{"compound": "mercury sulfide HgS2", "space_group": "Pa-3, no. 205", "method": "DFT (PBE)", "cell length a [angstrom]": 6.543, "calculated density [g/cc]": 6.276, "average nearest-neighbor distance [angstrom]": 2.305}
{"compound": "InAlScYN4", "space_group": "Cm, no. 8", "method": "RPBE", "conduction-band effective mass [m₀]": 0.44}
{"compound": "AlGa5P3As3", "space_group": "Cm, no. 8", "system": "-1% [100] uniaxial strain", "method": "DFT (PBEsol)", "conduction-band effective mass [m₀]": 0.11}
{"compound": "Na3As-type Rb3As", "system": "(0001) biaxial strain, ε = +1%", "method": "PBE+D4", "remark": "doubtful", "density of states within about 0.2 eV of the Fermi energy [states/eV per atom]": 0.093}